{"formula": "hydroxylated (101) face of α-cristobalite SiO₂ with 4.9 OH nm⁻² present as single silanols", "case": "band of the bend of OH bonded to Si (the lower in wavenumber of 2 such; one mode per cell) at the reacting site after the step O-Ru(EtCp)* + N2H4 → O-Ru(NHNH2)* + EtCpH (earlier: Ru(EtCp)(dmpd) binds at O-H and loses dmpd as Hdmpd; dmpd = 2,4-dimethylpentadienyl), 1.6 nm² surface cell", "xc": "r2SCAN+rVV10", "remark": "not checked against measurements; the product may have lower forms", "IIR per cell (E ⊥ surface) [km/mol]": 43}